Q: What does r²SCAN give for Pd3Se2 (space group R32, rhombohedral)?
A: The SC transition temperature (mu star = 0.10) is 0.00 K and the SC transition temperature (mu star = 0.16) is 0.00 K.

Q: What does r²SCAN give for Heusler Ni2ZrGa (space group Fm-3m, cubic)?
A: The SC transition temperature (mu star = 0.10) is 10 K and the SC transition temperature (mu star = 0.16) is 7.9 K.